Simulation summary

compound	symmetry	system	functional	remark	result
Ag2(ClO4)(SCN)	C2/c, monoclinic	Cu in an interstitial position	the study of a defect in DD-RSH-CAM (with r2SCAN's lattice and size correction)	-	defect's donor level by DD-RSH-CAM, below the conduction-band bottom 2.93 eV; defect's acceptor level by DD-RSH-CAM, above the valence-band top 3.20 eV; defect's deepest level by DD-RSH-CAM, from the nearer band edge 2.86 eV
Ba5Sc6O14	Cmc2_1, orthorhombic	Cd atom occupying a Sc lattice site	the study of a defect in DD-RSH-CAM (with r2SCAN's lattice and size correction)	-	defect's donor level by DD-RSH-CAM, below the conduction-band bottom 4.58 eV; defect's acceptor level by DD-RSH-CAM, above the valence-band top 2.26 eV; defect's deepest level by DD-RSH-CAM, from the nearer band edge 2.26 eV
wurtzite ZnTe	-	Na in an interstitial position	a hydrogen-like model (on r2SCAN+rVV10's band mass)	a hydrogen-like estimate	defect's donor level by DD-RSH-CAM, below the conduction-band bottom 0.02 eV; defect's deepest level by DD-RSH-CAM, from the nearer band edge 0.02 eV
Bi2ZnO5	Pbca, orthorhombic	Pd in an interstitial position	the study of a defect in DD-RSH-CAM (in r2SCAN's lattice)	-	defect's donor level by DD-RSH-CAM, below the conduction-band bottom 0.33 eV; defect's deepest level by DD-RSH-CAM, from the nearer band edge 0.87 eV
MgSiAsP	I2_12_12_1, orthorhombic	Li in an interstitial position	a hydrogen-like model (on r2SCAN's band mass)	a hydrogen-like estimate	defect's donor level by DD-RSH-CAM, below the conduction-band bottom 0.04 eV; defect's deepest level by DD-RSH-CAM, from the nearer band edge 0.04 eV
ordered Hg0.5Cd0.5Te	P-4m2, tetragonal	Se in an interstitial position	the study of a defect in DD-RSH-CAM (with r2SCAN+rVV10's lattice and size correction)	-	defect's donor level by DD-RSH-CAM, below the conduction-band bottom 0.69 eV; defect's deepest level by DD-RSH-CAM, from the nearer band edge 0.27 eV
BiIn2GaS6	P2_1/m, monoclinic	Sc in an interstitial position	a hydrogen-like model (on r2SCAN+rVV10's band mass)	a hydrogen-like estimate	defect's donor level by DD-RSH-CAM, below the conduction-band bottom 0.02 eV
HgCd2Se3	Cc	Cd vacancy	the study of a defect in DD-RSH-CAM (with r2SCAN+rVV10's lattice and size correction)	-	defect's donor level by DD-RSH-CAM, below the conduction-band bottom 0.66 eV; defect's acceptor level by DD-RSH-CAM, above the valence-band top 0.81 eV; defect's deepest level by DD-RSH-CAM, from the nearer band edge 0.61 eV